According to r²SCAN+rVV10, Ti₂SiS₅ (space group #1) has a maximum atomic magnetic moment μ_max of 0.78 μB, a volume magnetization μ0M of 0.03 T and a magnitude of the spin polarization at the Fermi level of 4 %.

According to DFT (r2SCAN), LaCo₄Al intermetallic (space group #65) has a maximum atomic magnetic moment μ_max of 1.84 μB, a volume magnetization μ0M of 0.00 T, a magnitude of the spin polarization at the Fermi level of 0.00 % and an energy advantage of parallel spin alignment over the best alternative arrangement of -30 meV per magnetic atom.

At the r²SCAN+rVV10 level, rhodium tungsten oxide (Rh₂WO₇) (space group #14) (remark: the magnetic order is undecided) shows a maximum atomic magnetic moment μ_max of 0.38 μB, a volume magnetization μ0M of 0.17 T, a magnitude of the spin polarization at the Fermi level of 11 % and an energy advantage of parallel spin alignment over the best alternative arrangement of 0.0 meV per magnetic atom.

According to DFT (r2SCAN), V5GaSb2 (space group I4/mcm) has a maximum atomic magnetic moment μ_max of 1.95 μB, a volume magnetization μ0M of 0.00 T and an energy advantage of parallel spin alignment over the best alternative arrangement of -118 meV per magnetic atom.

According to r²SCAN+rVV10, NiSi₂Se₅F (space group #2) (remark: the magnetic order is undecided) has a maximum atomic magnetic moment μ_max of 0.52 μB, a volume magnetization μ0M of 0.00 T, a magnitude of the spin polarization at the Fermi level of 0.00 % and an energy advantage of parallel spin alignment over the best alternative arrangement of 0.0 meV per magnetic atom.

According to DFT (r2SCAN), chalcopyrite-type CuFeSe₂ has a maximum atomic magnetic moment μ_max of 3.43 μB, a volume magnetization μ0M of 0.00 T and an energy advantage of parallel spin alignment over the best alternative arrangement of -344 meV per magnetic atom.

According to DFT (r2SCAN), strontium molybdenum oxide (SrMo₂O₅) (space group #51) has a maximum atomic magnetic moment μ_max of 0.36 μB, a volume magnetization μ0M of 0.00 T, a magnitude of the spin polarization at the Fermi level of 0.00 % and an energy advantage of parallel spin alignment over the best alternative arrangement of -9 meV per magnetic atom.

At the DFT (r2SCAN) level, chromium hafnium fluoride (CrHfF₆) (space group #139) shows a maximum atomic magnetic moment μ_max of 3.15 μB, a volume magnetization μ0M of 0.00 T and an energy advantage of parallel spin alignment over the best alternative arrangement of -1 meV per magnetic atom.

At the r²SCAN+U level, lithium cobalt oxide (Li₂CoO₂) (space group #164) shows a maximum atomic magnetic moment μ_max of 2.63 μB, a volume magnetization μ0M of 0.00 T and an energy advantage of parallel spin alignment over the best alternative arrangement of -1 meV per magnetic atom.

At the DFT (r2SCAN) level, cobalt palladium silicide (CoPd₅Si₂) (space group #31) shows a maximum atomic magnetic moment μ_max of 1.80 μB, a volume magnetization μ0M of 0.00 T, a magnitude of the spin polarization at the Fermi level of 0.00 % and an energy advantage of parallel spin alignment over the best alternative arrangement of -20 meV per magnetic atom.

According to DFT (r2SCAN), yttrium gold ruthenium oxide (YAuRu₂O₆) (space group #1) (remark: the magnetic order is undecided) has a maximum atomic magnetic moment μ_max of 1.35 μB, a volume magnetization μ0M of 0.01 T, a magnitude of the spin polarization at the Fermi level of 6 % and an energy advantage of parallel spin alignment over the best alternative arrangement of -12 meV per magnetic atom.

At the DFT (r2SCAN) level, chromium boride (Cr₅B) (space group #164) shows a maximum atomic magnetic moment μ_max of 2.07 μB, a volume magnetization μ0M of 0.52 T and a magnitude of the spin polarization at the Fermi level of 100 %.

According to r²SCAN+rVV10, V₂SiSe₅ (space group #2) (remark: the magnetic order is undecided) has a maximum atomic magnetic moment μ_max of 1.93 μB, a volume magnetization μ0M of 0.00 T, a magnitude of the spin polarization at the Fermi level of 0.00 % and an energy advantage of parallel spin alignment over the best alternative arrangement of -18 meV per magnetic atom.

At the r²SCAN+U level, CuNOF₄ (space group #9) shows a maximum atomic magnetic moment μ_max of 1.18 μB, a volume magnetization μ0M of 0.00 T and an energy advantage of parallel spin alignment over the best alternative arrangement of -132 meV per magnetic atom.

According to DFT (r2SCAN), LiCoMn2S4 (space group I-42m) has a maximum atomic magnetic moment μ_max of 3.97 μB, a volume magnetization μ0M of 0.44 T, a magnitude of the spin polarization at the Fermi level of 100 % and an energy advantage of parallel spin alignment over the best alternative arrangement of -176 meV per magnetic atom.

At the DFT (r2SCAN) level, Cm₆NiSb₂ (space group #174) shows a maximum atomic magnetic moment μ_max of 7.25 μB, a volume magnetization μ0M of 2.16 T, a magnitude of the spin polarization at the Fermi level of 1 % and an energy advantage of parallel spin alignment over the best alternative arrangement of 10 meV per magnetic atom.

At the r²SCAN+U level, copper molybdenum oxide (Cu₃Mo₂O₁₀) (space group #14) (remark: the magnetic order is undecided) shows a maximum atomic magnetic moment μ_max of 0.42 μB, a volume magnetization μ0M of 0.06 T and an energy advantage of parallel spin alignment over the best alternative arrangement of 0.0 meV per magnetic atom.

At the DFT (r2SCAN) level, yttrium palladium ruthenium oxide (YPdRuO₅) (space group #12) shows a maximum atomic magnetic moment μ_max of 1.47 μB, a volume magnetization μ0M of 0.11 T and a magnitude of the spin polarization at the Fermi level of 41 %.

At the DFT (r2SCAN) level, lithium lanthanum vanadium oxide (Li₃La₂V₄O₁₂) (space group #131) shows a maximum atomic magnetic moment μ_max of 0.89 μB, a volume magnetization μ0M of 0.00 T, a magnitude of the spin polarization at the Fermi level of 0.00 % and an energy advantage of parallel spin alignment over the best alternative arrangement of -31 meV per magnetic atom.

At the DFT (r2SCAN) level, lanthanum iron silicide (LaFe₄Si₂) (space group #139) (remark: the magnetic order is undecided) shows a maximum atomic magnetic moment μ_max of 2.88 μB, a volume magnetization μ0M of 0.00 T, a magnitude of the spin polarization at the Fermi level of 0.00 % and an energy advantage of parallel spin alignment over the best alternative arrangement of -4 meV per magnetic atom.

According to DFT (r2SCAN), manganese silicide (Mn₃Si) (space group #194) has a maximum atomic magnetic moment μ_max of 3.36 μB, a volume magnetization μ0M of 0.55 T, a magnitude of the spin polarization at the Fermi level of 21 % and an energy advantage of parallel spin alignment over the best alternative arrangement of -83 meV per magnetic atom. Measurements on Mn3Si (Heusler type, Fm-3m) find an ordered moment of 2 μB (for Mn, Mn I site, approximate).

According to r²SCAN+U+rVV10, cesium molybdenum fluoride (Cs₃MoF₈) (space group #121) (remark: the magnetic order is undecided) has a maximum atomic magnetic moment μ_max of 0.61 μB, a volume magnetization μ0M of 0.05 T and an energy advantage of parallel spin alignment over the best alternative arrangement of 0.0 meV per magnetic atom.

At the r²SCAN+U level, copper gallium vanadium oxide (CuGaVO₅) (space group #62) shows a maximum atomic magnetic moment μ_max of 0.69 μB, a volume magnetization μ0M of 0.00 T and an energy advantage of parallel spin alignment over the best alternative arrangement of -12 meV per magnetic atom.

According to DFT (r2SCAN), V₆InSn intermetallic (space group #38) (remark: the magnetic order is undecided) has a maximum atomic magnetic moment μ_max of 1.62 μB, a volume magnetization μ0M of 0.03 T, a magnitude of the spin polarization at the Fermi level of 7 % and an energy advantage of parallel spin alignment over the best alternative arrangement of -187 meV per magnetic atom.